## 2H-YCuO2, Pb on the Cu site, 1 in every 8 substituted
DFT-PBEsol results
remark: doubtful: the moment doesn't fit the electron count, so bands are partly filled on this k-mesh
net magnetic moment of the simulation cell (spin only): 0.735 Bohr magnetons
maximum local spin moment: 0.165 Bohr magnetons

## barium nickel oxide Ba4NiO6 [R-3c, No. 167], neutral O monovacancy, 44 atoms per supercell
DFT-PBEsol results
net magnetic moment of the simulation cell (spin only): 2 Bohr magnetons
maximum local spin moment: 0.605 Bohr magnetons

## Cs3ReO4 [Imm2], F substituting for O (5-fold site), 1 in 16
r2SCAN+rVV10 results
net magnetic moment of the simulation cell (spin only): 1 Bohr magnetons
maximum local spin moment: 0.426 Bohr magnetons

## magnesium iron carbide MgFe3C [R-3m, No. 166], O on the C site, 1 in every 7 substituted
HSEsol results
net magnetic moment of the simulation cell (spin only): 54.5 Bohr magnetons
maximum local spin moment: 2.725 Bohr magnetons